First-principles data

Si_Al at the 180° (10-10) domain wall in wurtzite AlN, zigzag IDB* wall, defect charge q = +1, A<sub>wall</sub> = 185 Å² per defect | r²SCAN+rVV10 | distance from Si to its nearest bonded neighbour at the lowest-energy domain-wall site: 1.76 angstrom | Bader partial charge of the silicon atom at its most favorable site at the domain wall: 3.16 e | shortest bond length of Si in the energetically favoured domain: 1.77 angstrom | Bader atomic charge of Si in the domain where it is most stable: 3.15 e